Calculated properties

| Formula | Symmetry | Case | Method | Result | measured |
|---|---|---|---|---|---|
| hematite (Fe<sub>2</sub>O<sub>3</sub>) | - | transition: Néel | r2SCAN linear response | paramagnetic Curie temperature θ<sub>p</sub> from linear-response theory -1241 K; spin-wave bandwidth (linear response) 151 meV; magnon velocity from linear response 46.7 km s⁻¹ | Curie-Weiss temperature = -2000 K (hematite) |
| Ir<sub>2</sub>RhMn<sub>5</sub> | Cmmm, No. 65 | transition: Curie | PBE linear response | paramagnetic Curie temperature θ<sub>p</sub> from linear-response theory -2112 K | - |
| MgMnNi2 | Fm-3m | transition: Curie | PBE linear response | paramagnetic Curie temperature θ<sub>p</sub> from linear-response theory 740 K | - |
| TlFeO₂ | R3̄c | transition: Néel | r2SCAN linear response | paramagnetic Curie temperature θ<sub>p</sub> from linear-response theory -1408 K; spin-wave bandwidth (linear response) 171 meV; magnon velocity from linear response 58.5 km s⁻¹ | - |
| MnCuSe<sub>2</sub> | Pna2<sub>1</sub>, No. 33 | transition: Curie | r2SCAN linear response | paramagnetic Curie temperature θ<sub>p</sub> from linear-response theory 521 K | - |
| FeSbO<sub>4</sub> | I4<sub>1</sub>md, No. 109 | transition: Néel | r2SCAN linear response | paramagnetic Curie temperature θ<sub>p</sub> from linear-response theory -657 K; spin-wave bandwidth (linear response) 53 meV | - |
| half-Heusler NiMnSb | - | transition: Curie | PBE linear response | paramagnetic Curie temperature θ<sub>p</sub> from linear-response theory 1222 K | Curie-Weiss temperature = 910 K |
| K2NiF4-type FeSr<sub>2</sub>O<sub>4</sub> | - | transition: Curie | PBE linear response | paramagnetic Curie temperature θ<sub>p</sub> from linear-response theory 986 K; spin-wave bandwidth (linear response) 301 meV | - |